| Crystal | Symmetry | Functional | Remark | Result | measured |
|---|---|---|---|---|---|
| rhombohedral GaInAlScO6 | R3, no. 146 | PBEsol | - | density 5.527 g/cm³; mean distance to the nearest neighbour 1.953 Å; lattice constant a 5.127 Å; lattice constant c 13.95 Å; mean distance from In to its 6 nearest neighbours 2.202 Å; mean distance from Al to its 6 nearest neighbours 1.934 Å | - |
| tetragonal AlIr6Nb2Si3 | I4mm, no. 107 | r2SCAN | - | density 14.32 g/cm³; mean distance to the nearest neighbour 2.554 Å; lattice constant a 4.061 Å; lattice constant c 20.39 Å; mean distance from Al to its 8 nearest neighbours 2.554 Å; mean distance from Si to its 8 nearest neighbours 2.528 Å | - |
| orthorhombic Zr2SrBa3S4Te4 | Amm2, no. 38 | HSE06 | - | density 5.038 g/cm³; mean distance to the nearest neighbour 2.873 Å; lattice constant a 7.081 Å; lattice constant b 7.082 Å; lattice constant c 17.36 Å; mean distance from Ba to its 9 nearest neighbours 3.495 Å | - |
| monoclinic AuPd3Ni3La2 | Cm, no. 8 | r2SCAN | - | density 10.31 g/cm³; mean distance to the nearest neighbour 2.701 Å; lattice constant a 9.065 Å; lattice constant b 5.150 Å; lattice constant c 8.027 Å; β of the conventional cell 123.5 ° | - |
| orthorhombic Nb2TaSi6 | C222, no. 21 | r2SCAN | - | density 6.808 g/cm³; mean distance to the nearest neighbour 2.572 Å; lattice constant a 4.790 Å; lattice constant b 8.296 Å; lattice constant c 6.571 Å; mean distance from Si to its 10 nearest neighbours 2.693 Å | - |
| monoclinic Tl2MgSiTeSe3 | Cm, no. 8 | r2SCAN | - | density 5.965 g/cm³; mean distance to the nearest neighbour 2.599 Å; lattice constant a 6.639 Å; lattice constant b 11.90 Å; lattice constant c 6.609 Å; β of the conventional cell 118.3 ° | - |
| monoclinic Sn2Au4SrBa3 | C2, no. 5 | r2SCAN | - | density 8.508 g/cm³; mean distance to the nearest neighbour 3.074 Å; lattice constant a 8.092 Å; lattice constant b 9.493 Å; lattice constant c 8.110 Å; β of the conventional cell 107.2 ° | - |
| triclinic Co6W3Ta | P1, no. 1 | r2SCAN | - | density 14.40 g/cm³; mean distance to the nearest neighbour 2.365 Å; lattice constant a 4.852 Å; lattice constant b 4.859 Å; lattice constant c 6.419 Å; mean distance from Ta to its 8 nearest neighbours 2.579 Å | - |
| monoclinic HgZn2MgSeTe3 | Pm, no. 6 | PBEsol | - | density 5.812 g/cm³; mean distance to the nearest neighbour 2.584 Å; lattice constant a 6.147 Å; lattice constant b 4.364 Å; lattice constant c 8.705 Å; β of the conventional cell 90.00 ° | - |
| monoclinic Cu8Pt3NiCo2 | C2, no. 5 | PBEsol | - | density 12.47 g/cm³; mean distance to the nearest neighbour 2.501 Å; lattice constant a 4.450 Å; lattice constant b 17.96 Å; lattice constant c 4.449 Å; β of the conventional cell 108.0 ° | - |
| Cu3AgIn4Te8 | Cm | r2SCAN | - | density 5.885 g/cm³; mean distance to the nearest neighbour 2.656 Å; lattice constant a 12.55 Å; lattice constant b 8.963 Å; lattice constant c 8.924 Å; β of the conventional cell 90.01 ° | - |
| orthorhombic Zn6RuIrLa8 | Cmmm, no. 65 | r2SCAN | - | density 7.367 g/cm³; mean distance to the nearest neighbour 3.171 Å; lattice constant a 7.374 Å; lattice constant b 14.90 Å; lattice constant c 7.374 Å; mean distance from Ru to its 8 nearest neighbours 3.159 Å | - |
| Ti4Ag4Cu4AlGa3 | P-43m | r2SCAN | - | density 7.729 g/cm³; mean distance to the nearest neighbour 2.681 Å; lattice constant a 6.207 Å; mean distance from Al to its 8 nearest neighbours 2.676 Å; mean distance from Ga to its 8 nearest neighbours 2.692 Å | - |
| orthorhombic Pd6Sc3InLuY | Imm2, no. 44 | r2SCAN | - | density 8.525 g/cm³; mean distance to the nearest neighbour 2.851 Å; lattice constant a 4.716 Å; lattice constant b 6.731 Å; lattice constant c 14.14 Å; mean distance from Lu to its 8 nearest neighbours 2.869 Å | - |
| monoclinic MgSrLiSiN3 | C2/m, no. 12 | PBEsol | - | density 3.647 g/cm³; mean distance to the nearest neighbour 1.968 Å; lattice constant a 5.728 Å; lattice constant b 9.912 Å; lattice constant c 6.118 Å; β of the conventional cell 97.76 ° | - |
| orthorhombic Zn2CdS3 | Cmc2_1, no. 36 | PBEsol | - | density 4.489 g/cm³; mean distance to the nearest neighbour 2.355 Å; lattice constant a 11.69 Å; lattice constant b 6.753 Å; lattice constant c 6.361 Å; mean distance from Cd to its 4 nearest neighbours 2.524 Å | - |
| MoOBrCl3 | P1 | r²SCAN+rVV10 | - | density 3.482 g/cm³; mean distance to the nearest neighbour 2.124 Å; lattice constant a 6.257 Å; lattice constant b 6.362 Å; lattice constant c 7.947 Å; mean distance from Br to its nearest neighbour 2.451 Å | - |
| monoclinic NbTeS | P2/m, no. 10 | r²SCAN+D3(BJ) | - | density 6.054 g/cm³; mean distance to the nearest neighbour 2.579 Å; mean distance from Te to its 3 nearest neighbours 2.800 Å; mean distance from S to its 3 nearest neighbours 2.469 Å | - |
| tetragonal Ga2AlCuNiIr | I4mm, no. 107 | r2SCAN | - | density 10.32 g/cm³; mean distance to the nearest neighbour 2.534 Å; lattice constant a 4.220 Å; lattice constant c 17.39 Å; mean distance from Al to its 8 nearest neighbours 2.542 Å; mean distance from Ga to its 8 nearest neighbours 2.569 Å | - |
| cubic Cu12AlLi3 | Im-3m, no. 229 | r2SCAN | - | density 7.177 g/cm³; mean distance to the nearest neighbour 2.547 Å; lattice constant a 7.211 Å; mean distance from Li to its 12 nearest neighbours 2.548 Å; mean distance from Al to its 12 nearest neighbours 2.553 Å | - |
| Ag2InGaGeO6 | C2 | r2SCAN | - | density 6.297 g/cm³; mean distance to the nearest neighbour 1.978 Å; lattice constant a 5.259 Å; lattice constant b 9.144 Å; lattice constant c 6.324 Å; β of the conventional cell 99.42 ° | - |
| Co12Ni3Pd | P-6m2 | PBEsol | - | density 9.621 g/cm³; mean distance to the nearest neighbour 2.434 Å; lattice constant a 4.958 Å; lattice constant c 8.024 Å; mean distance from Ni to its 12 nearest neighbours 2.486 Å; mean distance from Pd to its 12 nearest neighbours 2.502 Å | - |
| orthorhombic Al2Zn2FeMn3 | Fmmm, no. 69 | r2SCAN | - | density 6.319 g/cm³; mean distance to the nearest neighbour 2.652 Å; lattice constant a 7.490 Å; lattice constant b 7.511 Å; lattice constant c 7.573 Å; mean distance from Fe to its 12 nearest neighbours 2.661 Å | - |
| tetragonal Al2Mn2WCrMo2 | P-4m2, no. 115 | PBEsol | - | density 9.123 g/cm³; mean distance to the nearest neighbour 2.580 Å; mean distance from Cr to its 8 nearest neighbours 2.564 Å; mean distance from W to its 8 nearest neighbours 2.627 Å | - |
| monoclinic SnGa2Y3Ge | Cm, no. 8 | r2SCAN | - | density 6.052 g/cm³; mean distance to the nearest neighbour 2.743 Å; lattice constant a 10.97 Å; lattice constant b 4.268 Å; lattice constant c 7.634 Å; β of the conventional cell 113.4 ° | - |
| tetragonal Au3AgPd20 | I4/mmm, no. 139 | r2SCAN | - | density 12.76 g/cm³; mean distance to the nearest neighbour 2.762 Å; lattice constant a 5.565 Å; lattice constant c 23.75 Å; mean distance from Au to its 12 nearest neighbours 2.828 Å; mean distance from Ag to its 12 nearest neighbours 2.828 Å | - |
| monoclinic Pt4PdMn | C2/m, no. 12 | r2SCAN | not the ground state | density 17.26 g/cm³; mean distance to the nearest neighbour 2.747 Å; lattice constant a 4.794 Å; lattice constant b 8.397 Å; lattice constant c 4.791 Å; β of the conventional cell 110.0 ° | - |
| monoclinic Hf2TaS4Te2 | Cm, no. 8 | r²SCAN+D3(BJ) | - | density 7.048 g/cm³; mean distance to the nearest neighbour 2.572 Å; lattice constant a 18.64 Å; lattice constant b 3.506 Å; lattice constant c 6.944 Å; β of the conventional cell 107.0 ° | - |
| orthorhombic NiFe3Mn4Ge4 | Imm2, no. 44 | PBEsol | - | density 8.674 g/cm³; mean distance to the nearest neighbour 2.374 Å; lattice constant a 4.043 Å; lattice constant b 9.999 Å; lattice constant c 6.975 Å; mean distance from Fe to its 11 nearest neighbours 2.528 Å | - |
| tetragonal tricobalt boride (Co3B) | I-42m, no. 121 | r2SCAN | - | density 8.476 g/cm³; mean distance to the nearest neighbour 2.094 Å; lattice constant a 8.353 Å; lattice constant c 4.214 Å; mean distance from Co to its 2 nearest neighbours 2.103 Å | Co3B (Pnma): density 8.131 g/cm³ (X-ray) |
| monoclinic CdZn2Mg2Se4Te | Cm, no. 8 | PBEsol | - | density 4.652 g/cm³; mean distance to the nearest neighbour 2.525 Å; lattice constant a 34.59 Å; lattice constant b 4.187 Å; lattice constant c 7.265 Å; β of the conventional cell 93.98 ° | - |
| monoclinic Rh10CrV | Cm, no. 8 | r2SCAN | - | density 11.66 g/cm³; mean distance to the nearest neighbour 2.634 Å; mean distance from Cr to its 12 nearest neighbours 2.661 Å; mean distance from V to its 12 nearest neighbours 2.669 Å | - |